Simulation summary

Within r2SCAN+rVV10, a film of BaMg2P2(10-11) on SrTa4O11(11-22) is found to have a work per unit area to separate the interface into two free surfaces of 0.92 J m-2, a shortest interatomic distance across the interface of 1.93 Å and an interface dipole Δ of -0.65 eV.

Within r2SCAN+rVV10, I4/mmm OsAl2(001) on P4/nmm Bi2OS2(001) is found to have a work per unit area to separate the interface into two free surfaces of 1.57 J m-2, a shortest interatomic distance across the interface of 2.25 Å and an interface dipole Δ of -0.80 eV.

Within r2SCAN+rVV10, Hf(0001) on a valentinite-structured Sb2O3(100) substrate (remark: this method failed its lab check) is found to have a reversible work per unit area to separate the interface into two free surfaces of 1.84 J m-2, a W_ad (capped at 2γ_metal) of 1.84 J m-2 and a Young's contact angle of 99 degrees.

I4/mcm Fe2B(001) on Pna21 CdP2(010) was studied in r2SCAN+rVV10 (remark: this method failed a lab check: work of separation), where its work per unit area to separate the interface into two free surfaces equals 2.11 J m-2.

Within r2SCAN+rVV10, a film of tetragonal HfO2(101) on HgCdTe2(100) [zincblende (110)] is found to have a work per unit area to separate the interface into two free surfaces of 0.47 J m-2, a shortest interatomic distance across the interface of 2.31 Å and an interface dipole Δ of -0.24 eV.

Within r2SCAN+rVV10, a film of Ca4Bi2O(001) on SnO2(100) is found to have a work per unit area to separate the interface into two free surfaces of 1.42 J m-2, a shortest interatomic distance across the interface of 2.15 Å and an interface dipole Δ of -2.30 eV.

Pd(111) on a FeB-structured TiSi(001) substrate was studied in r2SCAN+rVV10 (remark: this method failed its lab check), where its reversible work per unit area to separate the interface into two free surfaces equals 4.31 J m-2, its W_ad (capped at 2γ_metal) equals 3.78 J m-2 and its Young's contact angle equals 0 degrees.

Within r2SCAN+rVV10, Fe(110) on MoSi-ended Mo3Si(001) (A15 structure) is found to have a reversible work per unit area to separate the interface into two free surfaces of 4.38 J m-2, a W_ad (capped at 2γ_metal) of 4.38 J m-2, a Young's contact angle of 57 degrees and an interfacial spacing d of 1.98 Å.